Calculated properties

At the vdW-DF-C09 level, the (11-20) face of niccolite (NiAs) (7.2 Å film) shows a density of states within about 0.4 eV of the Fermi energy of 0.631 states/eV per atom. According to optB88-vdW, a P substitutional on Te (PTe) (site 1 of 6) in Bi3SbTe6 in P1, triclinic (1 in 18) (remark: doubtful: it includes the strain energy of another functional's geometry) has a substitution energy of 1.3 eV. At the DFT-PBEsol level, an Al substitutional on Zn (AlZn) in ordered Mg0.75Zn0.25S in Pm-3m, cubic (1 in 4) (remark: doubtful) shows a substitution energy of -1.0 eV. According to PET-OMat-S+D3(BJ) (machine-learned potential), Cl substituting for S in Sb2STe2 in R3m (1 in 7) has a substitution energy of -0.9 eV. According to MACE-MPA-0 (machine-learned potential), ordered PdTe0.5S1.5 in P2_1, monoclinic (remark: doubtful: the cell and its end members may not have kept one structure) has a mixing enthalpy with respect to Pa-3 PdTe2 and Pa-3 PdS2 of 74.71 meV atom⁻¹. According to DFT-PBEsol, the (11-20) face of CuPt-ordered InSb0.5As0.5 (4.4 Å film) has an E_vac − E_VBM of 5.0 eV. At the DFT (LDA) level, a sheet of SnPtS4 in P2/m (1 layer) shows a calculated VBM–CBM gap of 1.1 eV. At the PET-MAD-S 1.6 (machine-learned potential) level, ordered Ge2Sn0.5Si0.5N4 in I-4, tetragonal shows an average volume per atom of 12 Å3/atom. At the r²SCAN+D4 level, the (100) face of CaN2 in I4/mmm, tetragonal (10.6 Å film) shows a density of states within about 0.2 eV of the Fermi energy of 0.436 states/eV per atom. According to hybrid DFT (HSE06), the (001) face of In2WO6 in P4_2/mnm, tetragonal (4.8 Å film) has a calculated Eg (direct) of 2.383 eV. According to DFT-PBE, a thin (100)-oriented layer of TaZrN (about 8 Å thick, with Hf for the outermost Zr) has a work function φ of 3.9 eV. At the vdW-DF-C09 level, TaTiO4 in Cmmm, orthorhombic (remark: doubtful: it includes the strain energy of another functional's geometry) shows an enthalpy of formation of -3.1 eV atom⁻¹. At the DFT (r2SCAN) level, a neutral Te antisite on the Se site (TeSe) in ordered Ta0.5Nb0.5SeTe in P-6m2, hexagonal (24-atom cell, from the pure elements) (remark: doubtful: it includes the strain energy of another functional's geometry) shows a formation energy E_f of 0.8 eV. According to SevenNet-0+D3(BJ) (machine-learned potential), a neutral Zn-site vacancy (VZn) (site 4 of 4) in ordered Cd0.2Zn0.8S in Cm, monoclinic (30-atom cell, from the pure elements) has a formation energy E_f of 3.4 eV. According to DFT-PBE, the (10-10) surface of TiMoN2 in P-3m1 (9.8 Å film) has a work function φ of 4.2 eV. At the DFT (r2SCAN) level, the (10-10) face of In6PN5 in P31m, trigonal (10.9 Å film) shows a surface energy of 1.4 J/m2.